Task: estimate the r²SCAN on HSE06 geometries result for the Ga_Hf-N_O complex in HZO [Pc] (polar orthorhombic phase, Hf and Zr in alternate (001) planes, charge +1, spin 1/2, on the O site with 2 Hf and 1 Zr at a mean 2.11 Å, about C1 symmetry, nucleus: O with 1 Hf at 2.11 Å, 2 Zr at 2.11 to 2.23 Å and 1 Ga at 2.15 Å, 2.97 Å from the atom with the most spin).
Answer: ¹⁷O quadrupole coupling constant -1.68 MHz and atomic spin population (Voronoi partitioning) 0.005 electrons

Q: What does r²SCAN on HSE06 geometries give for the Ca_Al-F_O complex in alpha-alumina (charge +1, spin 1/2, about C1 symmetry, nucleus: O with 4 Al at 1.87 to 2.17 Å and 1 O at 2.12 Å, with the most spin)?
A: The ¹⁷O quadrupole coupling constant is -7.22 MHz and the atomic spin population (Voronoi partitioning) is 0.439 electrons.

Task: estimate the r²SCAN on HSE06 geometries result for the Sc_Hf-Vac_O complex in hafnium oxide [Pca2_1] (charge +2, spin 1/2, on the O site with 3 Hf at a mean 2.10 Å, about C1 symmetry, nucleus: O with 3 Hf at 2.03 to 2.26 Å, 2.54 Å from the atom with the most spin) (remark: the electron may be partly the host's own; the sign means little, as η is near 1).
Answer: ¹⁷O quadrupole coupling constant 2.13 MHz

Q: What does r²SCAN on HSE06 geometries give for the F_O-N_O complex in rutile germanium dioxide (charge +1, spin 1/2, about C2v symmetry, nucleus: O with 3 Ge at 1.81 to 1.91 Å, 2.94 Å from the atom with the most spin, mean of 2 alike)?
A: The ¹⁷O quadrupole coupling constant is 7.56 MHz and the atomic spin population (Voronoi partitioning) is -0.003 electrons.